Computed values

With the study of adsorption in BEEF-vdW (on RPBE's structures), we obtain for a (010)-oriented surface of monoclinic AlB4GaMo4 (#13) (slab: large) a BEEF-vdW uncertainty in the adsorption energy of CO of 0.29 eV.

With the study of adsorption in BEEF-vdW (on RPBE's structures), we obtain for a (001)-oriented surface of monoclinic As3CsIr2Ru (#5) a BEEF-vdW uncertainty in the adsorption energy of CO of 0.20 eV.

Calculations on the (001) surface of Hf3Os2Ag2 (I4/mmm) (slab: large) with the study of adsorption in BEEF-vdW (on RPBE's structures) yield a BEEF-vdW uncertainty in the adsorption energy of CO of 0.15 eV.

Calculations on a (001)-oriented surface of orthorhombic Al7B16Ga5Mo16 (#35) with the study of adsorption in BEEF-vdW (on RPBE's structures) yield a BEEF-vdW uncertainty in the adsorption energy of CO of 0.16 eV.

Calculations on the (100) surface of gamma-Nb4N3 (I4/mmm) with the study of adsorption in BEEF-vdW (on RPBE's structures) yield a BEEF-vdW uncertainty in the adsorption energy of CO of 0.33 eV.

Calculations on the (001) surface of ZrTa3C3As2 (P2/m) (slab: large) with the study of adsorption in BEEF-vdW (on RPBE's structures) yield a BEEF-vdW uncertainty in the adsorption energy of CO of 0.05 eV.

With the study of adsorption in BEEF-vdW (on RPBE's structures), we obtain for a (0001)-oriented surface of rhombohedral Ge3Ni2Zn (#166) a BEEF-vdW uncertainty in the adsorption energy of CO of 0.13 eV.

Calculations on a (100)-oriented surface of orthorhombic Ag5Hf12Os4Re5 (#65) (slab: large) with the study of adsorption in BEEF-vdW (on RPBE's structures) yield a BEEF-vdW uncertainty in the adsorption energy of CO of 0.20 eV.

Calculations on the (010) surface of Ir3Sb3Te8 (Cmcm) with the study of adsorption in BEEF-vdW (on RPBE's structures) yield a BEEF-vdW uncertainty in the adsorption energy of CO of 0.03 eV, a BEEF-vdW uncertainty in the adsorption energy of COOH of 0.20 eV and a Bayesian error estimate σ for the difference in CO and COOH adsorption energies (BEEF-vdW) of 0.18 eV.